Calculated properties

At the RPBE//r2SCAN+rVV10 level, the etch step *RuOCl2 + *Cl → RuOCl3(g) (the Ru is an adatom, and takes Cl from the terrace) on Ru(0001) with a terrace Cl density of 6.0 per nm² (1.01 nm² cell) (remark: not checked against measurements) shows a reaction energy (to the adsorbed products, before desorption) of 0.13 eV and a reaction energy (to the adsorbed product in its lowest form found) of -0.05 eV.
According to r2SCAN+rVV10, the reaction HfCpCl3 → Hf(C5H5)Cl2* + Cl* (HfCpCl3 = trichloro(cyclopentadienyl)hafnium) on clean Mo(110) (1.12 nm² cell) (remark: not checked against measurements) has a reaction energy (from the separated reactants to the adsorbed products) of -3.50 eV.